A sheet of 1T-TiSe2 (P-3m1) (3 layers) was studied in DFT (LDA), where its density of states within about 0.2 eV of the Fermi level equals 0.316 states/eV per atom.
Within DFT-PBE, the (11-20) surface of WAlN2 (P3m1) (4.5 Å film) is found to have a density of states within about 0.2 eV of the Fermi level of 0.247 states/eV per atom.